| compound | symmetry | case | functional | remark | result |
|---|---|---|---|---|---|
| YLuTa₂O₈ | C2 | - | WC | doubtful: it includes the strain energy of another functional's geometry | E_form -3.42 eV atom⁻¹ |
| MgYAuPb | F4̄3m | +1% (001) biaxial strain | SevenNet-0 (machine-learned potential) | without LO-TO splitting | highest-frequency Γ mode without LO–TO splitting 177 cm⁻¹ |